Calculated properties

Compound & Space group & Case & Theory & Remark & Result \\
\hline
rhombohedral TiAl$_3$ & R-3m, rhombohedral & neutral titanium vacancy, calculated in a cell of 36 atoms & DFT (PBEsol) & - & density of states within about 0.4 eV of the Fermi level 0.562 states/eV per atom \\
tetragonal Ca$_2$Ag$_3$AlSn$_4$ & P-4m2, tetragonal & neutral calcium vacancy, calculated in a cell of 30 atoms & optB88-vdW & - & density of states within about 0.4 eV of the Fermi level 0.291 states/eV per atom \\
AlB2-type YB$_2$ & - & substitutional chromium impurity at the yttrium site, 1-in-8 replacement & r²SCAN+rVV10 & - & density of states within about 0.4 eV of the Fermi level 0.246 states/eV per atom; spin polarisation near the Fermi level -13.47 %; net spin moment of the cell 1.304 μB; largest spin moment on one atom 2.559 μB \\
tetragonal TiMn$_3$Ir$_2$Al$_2$ & P-4m2, tetragonal & substitutional tungsten impurity at the titanium site, 1-in-4 replacement & TASK & doubtful & density of states within about 0.4 eV of the Fermi level 0.566 states/eV per atom; spin polarisation near the Fermi level -28.04 %; net spin moment of the cell 43.98 μB; largest spin moment on one atom 3.797 μB \\
Ca5InGa2 & I4/mcm & Zn substituting for Ga, 25% Zn & HSE12s & - & density of states within about 0.4 eV of the Fermi level 0.631 states/eV per atom \\
Ca2PdCuAl4 & Amm2 & neutral Al vacancy (12-fold site), 32-atom cell & DFT (PBEsol) & - & density of states within about 0.4 eV of the Fermi level 0.440 states/eV per atom \\
tetragonal Ru$_4$Ir$_5$ & I4/mmm, tetragonal & neutral ruthenium vacancy, calculated in a cell of 27 atoms & DFT (r2SCAN) & - & density of states within about 0.4 eV of the Fermi level 0.976 states/eV per atom \\
L12 ScIr3 & Pm-3m & - & SOGGA11 & - & density of states within about 0.4 eV of the Fermi level 0.901 states/eV per atom \\
cubic VPt$_3$ & Pm-3m, cubic & substitutional aluminum impurity at the platinum site, 1-in-24 replacement & optPBE-vdW & - & density of states within about 0.4 eV of the Fermi level 0.994 states/eV per atom; spin polarisation near the Fermi level 71.97 %; net spin moment of the cell 12.02 μB; largest spin moment on one atom 1.589 μB \\
tetragonal Ca$_2$MnPd$_7$P$_3$ & I-4m2, tetragonal & - & DFT (r2SCAN) & - & density of states within about 0.4 eV of the Fermi level 0.380 states/eV per atom; spin polarisation near the Fermi level 4.78 %; largest spin moment on one atom 4.256 μB \\
tetragonal V$_3$Pd$_2$ & I4/mmm, tetragonal & neutral oxygen in an interstitial position, calculated in a cell of 25 atoms & hybrid DFT (HSE06) & - & density of states within about 0.4 eV of the Fermi level 0.603 states/eV per atom \\
monoclinic BaSi$_2$ & C2/m, monoclinic & - & optB88-vdW & doubtful: the average over energy may be far from the value at the Fermi level itself, and can even change the other way & density of states within about 0.4 eV of the Fermi level 0.388 states/eV per atom \\
tetragonal Ti$_2$NbCN$_2$ & I4/mmm, tetragonal & neutral titanium vacancy, calculated in a cell of 30 atoms & DFT (PBEsol) & - & density of states within about 0.4 eV of the Fermi level 0.322 states/eV per atom \\
tetragonal Ni$_5$GaBi & P4/mmm, tetragonal & substitutional indium impurity at the bismuth site, 1-in-4 replacement & r²SCAN+SOC & - & density of states within about 0.4 eV of the Fermi level 0.781 states/eV per atom \\
tetragonal Nb$_2$Rh$_2$In & I4/mmm, tetragonal & - & vdW-DF-cx & doubtful: the average over energy may be far from the value at the Fermi level itself, and can even change the other way & density of states within about 0.4 eV of the Fermi level 0.821 states/eV per atom \\
orthorhombic Mg$_3$RuPd$_2$InGe$_2$ & Amm2, orthorhombic & - & DFT (PBEsol) & - & density of states within about 0.4 eV of the Fermi level 0.407 states/eV per atom; shear modulus (Hill average) 40.47 GPa; Young's modulus (Hill average) 107.7 GPa; highest zone-centre vibration of the computed cell 292.4 cm⁻¹; energy of mixing from Mg3RuPd2Ge3 and Mg3RuPd2In3 in the P-62m structure -4.523 meV/atom; Poisson's ratio (Hill average) 0.331 \\
orthorhombic Zr$_2$Fe$_8$SiGe$_3$ & Amm2, orthorhombic & - & DFT (r2SCAN) & - & density of states within about 0.4 eV of the Fermi level 0.651 states/eV per atom; spin polarisation near the Fermi level -28.31 %; largest spin moment on one atom 2.675 μB \\
Ti5MnIr6 & P2/m & Ta substituting for Ti (next to 8 Ir and 4 Ti), 1 in 10 & DFT (PBEsol) & not the ground state & density of states within about 0.4 eV of the Fermi level 0.797 states/eV per atom; spin polarisation near the Fermi level -12.09 %; net spin moment of the cell 6.807 μB; largest spin moment on one atom 3.232 μB \\
cubic Fe$_3$Ni$_{20}$B$_6$ & Fm-3m, cubic & neutral boron-on-nickel antisite defect (12-fold site), calculated in a cell of 29 atoms & DFT (PBEsol) & - & density of states within about 0.4 eV of the Fermi level 0.743 states/eV per atom; spin polarisation near the Fermi level -23.12 %; net spin moment of the cell 12.34 μB; largest spin moment on one atom 3.111 μB \\
tetragonal Sc$_5$As$_4$Se & I4/m, tetragonal & neutral scandium interstitial, calculated in a cell of 30 atoms & r²SCAN-L & - & density of states within about 0.4 eV of the Fermi level 0.456 states/eV per atom \\
tetragonal AgCu$_2$I$_4$ & I-4, tetragonal & substitutional tellurium impurity at the iodine site, 1-in-20 replacement & hybrid DFT (HSE06) & - & density of states within about 0.4 eV of the Fermi level 0.600 states/eV per atom \\
monoclinic ZrTiN & C2/m, monoclinic & neutral nitrogen interstitial, calculated in a cell of 36 atoms & hybrid DFT (HSE06) & - & density of states within about 0.4 eV of the Fermi level 0.407 states/eV per atom \\
tetragonal SrCu$_2$Si$_2$ & I4/mmm, tetragonal & - & hybrid DFT (HSE06) & - & density of states within about 0.4 eV of the Fermi level 0.272 states/eV per atom \\
orthorhombic Pt$_4$NiCu$_{11}$ & Fmmm, orthorhombic & - & hybrid DFT (HSE06) & - & density of states within about 0.4 eV of the Fermi level 0.348 states/eV per atom \\
tetragonal Sc$_5$RhAg$_4$ & P4/mmm, tetragonal & substitutional hafnium impurity at the scandium site (next to 8 Ag), 1-in-20 replacement & DFT (PBEsol) & - & density of states within about 0.4 eV of the Fermi level 0.904 states/eV per atom \\
orthorhombic HfVZrCrN$_4$ & Pmm2, orthorhombic & - & r²SCAN+rVV10 & - & density of states within about 0.4 eV of the Fermi level 0.281 states/eV per atom; spin polarisation near the Fermi level 12.45 %; largest spin moment on one atom 2.528 μB \\
tetragonal Nb$_5$Ge$_2$Sb & I4/mcm, tetragonal & neutral hydrogen in an interstitial position, calculated in a cell of 32 atoms & hybrid DFT (HSE06) & - & density of states within about 0.4 eV of the Fermi level 0.449 states/eV per atom \\
tetragonal W$_3$Mo$_3$Pt$_2$ & P4mm, tetragonal & - & hybrid DFT (HSE06) & - & density of states within about 0.4 eV of the Fermi level 0.623 states/eV per atom \\
orthorhombic YRhPt & Imma, orthorhombic & - & DFT (r2SCAN) & - & density of states within about 0.4 eV of the Fermi level 0.702 states/eV per atom \\
tetragonal V$_7$Rh & I4/mmm, tetragonal & - & hybrid DFT (HSE06) & - & density of states within about 0.4 eV of the Fermi level 0.728 states/eV per atom \\
orthorhombic RuPt$_4$NiGe$_4$ & Amm2, orthorhombic & neutral germanium vacancy (next to 1 Ni and 6 Pt), calculated in a cell of 30 atoms & r²SCAN+rVV10 & - & density of states within about 0.4 eV of the Fermi level 0.413 states/eV per atom \\
cubic Ti$_2$Ni & Fd-3m, cubic & substitutional silver impurity at the titanium site (6-fold site), 1-in-16 replacement & rMS-RPBEl & - & density of states within about 0.4 eV of the Fermi level 1.282 states/eV per atom \\